Computed values

crystal	system	functional	electron affinity [eV]
At2 Pb1	atomically thin sheet, bilayer, 0° twist, At atop Pb	r2SCAN+rVV10	3.81